Q: What does r2SCAN+rVV10 and r2SCAN give for SnHfO3 (R-3, #148)?
A: The strongest IR peak position is 415 1/cm, the infrared intensity I_IR of the strongest IR-active phonon is 2053 km/mol, the total infrared absorption intensity is 5420 km/mol and the maximum polar LO phonon wavenumber is 668 1/cm.

Q: What does r2SCAN give for RuMg2H4 (Cmcm, #63)?
A: The strongest IR peak position is 1678 1/cm, the infrared intensity I_IR of the strongest IR-active phonon is 934 km/mol, the total infrared absorption intensity is 4363 km/mol and the maximum polar LO phonon wavenumber is 1909 1/cm.

Q: What does r2SCAN give for Sr2CdTeO6 (P21/c)?
A: The strongest IR peak position is 388 1/cm, the infrared intensity I_IR of the strongest IR-active phonon is 874 km/mol, the total infrared absorption intensity is 6341 km/mol and the maximum polar LO phonon wavenumber is 716 1/cm.

Q: What does r2SCAN give for AlAgSeS (I212121, #24)?
A: The strongest IR peak position is 410 1/cm, the infrared intensity I_IR of the strongest IR-active phonon is 316 km/mol, the total infrared absorption intensity is 1287 km/mol and the maximum polar LO phonon wavenumber is 468 1/cm.

Task: estimate the r2SCAN+rVV10 and r2SCAN result for Sr2SiSe4 (Ama2).
Answer: strongest IR peak position 414 1/cm, infrared intensity I_IR of the strongest IR-active phonon 324 km/mol, total infrared absorption intensity 1672 km/mol and maximum polar LO phonon wavenumber 435 1/cm

Task: estimate the r2SCAN result for Na3RhN6O12 (R-3m, #166).
Answer: strongest IR peak position 1462 1/cm, infrared intensity I_IR of the strongest IR-active phonon 3652 km/mol, total infrared absorption intensity 8959 km/mol and maximum polar LO phonon wavenumber 1538 1/cm

Task: estimate the r2SCAN result for SnB2O3F2 (P31m, #157).
Answer: strongest IR peak position 891 1/cm, infrared intensity I_IR of the strongest IR-active phonon 2401 km/mol, total infrared absorption intensity 6807 km/mol and maximum polar LO phonon wavenumber 1203 1/cm

Task: estimate the r2SCAN result for GaLiCl4 (P21/c, #14).
Answer: strongest IR peak position 225 1/cm, infrared intensity I_IR of the strongest IR-active phonon 230 km/mol, total infrared absorption intensity 1143 km/mol and maximum polar LO phonon wavenumber 417 1/cm

Task: estimate the r2SCAN+rVV10 and r2SCAN result for K2TeCl6 (P21/c).
Answer: strongest IR peak position 236 1/cm, infrared intensity I_IR of the strongest IR-active phonon 464 km/mol, total infrared absorption intensity 1699 km/mol and maximum polar LO phonon wavenumber 299 1/cm

Q: What does PBEsol+U give for TbFeO3 (Pnma)?
A: The strongest IR peak position is 309 1/cm, the infrared intensity I_IR of the strongest IR-active phonon is 962 km/mol, the total infrared absorption intensity is 5198 km/mol and the maximum polar LO phonon wavenumber is 618 1/cm.

Task: estimate the r2SCAN result for SrCa2V2O8 (R-3).
Answer: strongest IR peak position 779 1/cm, infrared intensity I_IR of the strongest IR-active phonon 4371 km/mol, total infrared absorption intensity 9396 km/mol and maximum polar LO phonon wavenumber 975 1/cm

Task: estimate the r2SCAN result for AgInSe2O8 (C2/m, #12).
Answer: strongest IR peak position 784 1/cm, infrared intensity I_IR of the strongest IR-active phonon 1734 km/mol, total infrared absorption intensity 5682 km/mol and maximum polar LO phonon wavenumber 960 1/cm

Task: estimate the r2SCAN+rVV10 and r2SCAN result for NdTeCl (P4/nmm, #129).
Answer: strongest IR peak position 149 1/cm, infrared intensity I_IR of the strongest IR-active phonon 296 km/mol, total infrared absorption intensity 729 km/mol and maximum polar LO phonon wavenumber 249 1/cm

Q: What does r2SCAN give for SmTiO3Cl (C2/m)?
A: The strongest IR peak position is 227 1/cm, the infrared intensity I_IR of the strongest IR-active phonon is 1016 km/mol, the total infrared absorption intensity is 6781 km/mol and the maximum polar LO phonon wavenumber is 807 1/cm.

Q: What does r2SCAN+U and HSE06 give for AgWP2O8 (C2/m, #12)?
A: The strongest IR peak position is 881 1/cm, the infrared intensity I_IR of the strongest IR-active phonon is 4171 km/mol, the total infrared absorption intensity is 13410 km/mol and the maximum polar LO phonon wavenumber is 1283 1/cm.

Task: estimate the r2SCAN+U and HSE06 result for KVS2O8 (R-3, #148).
Answer: strongest IR peak position 1018 1/cm, infrared intensity I_IR of the strongest IR-active phonon 5275 km/mol, total infrared absorption intensity 9564 km/mol and maximum polar LO phonon wavenumber 1289 1/cm

Task: estimate the r2SCAN result for Ir2TaScSb2 (Pmn21, #31).
Answer: strongest IR peak position 199 1/cm, infrared intensity I_IR of the strongest IR-active phonon 342 km/mol, total infrared absorption intensity 1639 km/mol and maximum polar LO phonon wavenumber 273 1/cm

Q: What does r2SCAN give for chalcopyrite ZnSiP2 (I-42d)?
A: The strongest IR peak position is 487 1/cm, the infrared intensity I_IR of the strongest IR-active phonon is 638 km/mol, the total infrared absorption intensity is 1317 km/mol and the maximum polar LO phonon wavenumber is 511 1/cm.

Task: estimate the r2SCAN+U and HSE06 result for NiCu2F6 (C2/m, #12).
Answer: strongest IR peak position 464 1/cm, infrared intensity I_IR of the strongest IR-active phonon 454 km/mol, total infrared absorption intensity 1892 km/mol and maximum polar LO phonon wavenumber 591 1/cm

Task: estimate the r2SCAN+rVV10 and r2SCAN result for BaSn2O2(OH)2 (P21/m).
Answer: strongest IR peak position 3335 1/cm, infrared intensity I_IR of the strongest IR-active phonon 2257 km/mol, total infrared absorption intensity 6853 km/mol and maximum polar LO phonon wavenumber 3667 1/cm

Task: estimate the r2SCAN result for Zn3HgS4 (Pmn21, #31).
Answer: strongest IR peak position 245 1/cm, infrared intensity I_IR of the strongest IR-active phonon 700 km/mol, total infrared absorption intensity 2294 km/mol and maximum polar LO phonon wavenumber 340 1/cm

Q: What does r2SCAN give for SrAg2S2 (P-3m1)?
A: The strongest IR peak position is 176 1/cm, the infrared intensity I_IR of the strongest IR-active phonon is 863 km/mol, the total infrared absorption intensity is 1373 km/mol and the maximum polar LO phonon wavenumber is 256 1/cm.

Q: What does r2SCAN give for Al2TeS4 (I4/m, #87)?
A: The strongest IR peak position is 417 1/cm, the infrared intensity I_IR of the strongest IR-active phonon is 1874 km/mol, the total infrared absorption intensity is 4324 km/mol and the maximum polar LO phonon wavenumber is 501 1/cm.

Task: estimate the r2SCAN result for Ba3O2S (P-3m1).
Answer: strongest IR peak position 104 1/cm, infrared intensity I_IR of the strongest IR-active phonon 2356 km/mol, total infrared absorption intensity 3860 km/mol and maximum polar LO phonon wavenumber 363 1/cm

Q: What does r2SCAN give for GeS (P212121, #19)?
A: The strongest IR peak position is 264 1/cm, the infrared intensity I_IR of the strongest IR-active phonon is 133 km/mol, the total infrared absorption intensity is 894 km/mol and the maximum polar LO phonon wavenumber is 333 1/cm.

Q: What does r2SCAN+rVV10 and r2SCAN give for Y2CaSe4 (Imma, #74)?
A: The strongest IR peak position is 153 1/cm, the infrared intensity I_IR of the strongest IR-active phonon is 471 km/mol, the total infrared absorption intensity is 2344 km/mol and the maximum polar LO phonon wavenumber is 264 1/cm.

Q: What does r2SCAN+rVV10 and HSE06 give for VRbP2S7 (C2, #5)?
A: The strongest IR peak position is 598 1/cm, the infrared intensity I_IR of the strongest IR-active phonon is 961 km/mol, the total infrared absorption intensity is 4459 km/mol and the maximum polar LO phonon wavenumber is 632 1/cm.

Task: estimate the r2SCAN result for Tm2CaS4 (Pnma, #62).
Answer: strongest IR peak position 200 1/cm, infrared intensity I_IR of the strongest IR-active phonon 942 km/mol, total infrared absorption intensity 3366 km/mol and maximum polar LO phonon wavenumber 343 1/cm

Task: estimate the r2SCAN+U and HSE06 result for FeNa4O4 (P-1, #2).
Answer: strongest IR peak position 624 1/cm, infrared intensity I_IR of the strongest IR-active phonon 951 km/mol, total infrared absorption intensity 3552 km/mol and maximum polar LO phonon wavenumber 732 1/cm

Task: estimate the r2SCAN+U and HSE06 result for NiTi(PO4)2 (P21/m).
Answer: strongest IR peak position 994 1/cm, infrared intensity I_IR of the strongest IR-active phonon 2300 km/mol, total infrared absorption intensity 12047 km/mol and maximum polar LO phonon wavenumber 1308 1/cm

Task: estimate the r2SCAN result for MgZn2Se3 (Cc).
Answer: strongest IR peak position 288 1/cm, infrared intensity I_IR of the strongest IR-active phonon 198 km/mol, total infrared absorption intensity 1275 km/mol and maximum polar LO phonon wavenumber 316 1/cm

Task: estimate the r2SCAN result for chalcopyrite AlGaP2.
Answer: strongest IR peak position 434 1/cm, infrared intensity I_IR of the strongest IR-active phonon 747 km/mol, total infrared absorption intensity 1654 km/mol and maximum polar LO phonon wavenumber 476 1/cm